Crystal	Space group	Functional	Valence-band spin splitting [meV]	Spin-splitting energy ΔE (CB) [meV]
monoclinic KNa$_3$Al$_4$Ge$_4$O$_{16}$	P2$_1$, #4	r2SCAN + spin-orbit coupling	0.00	0.00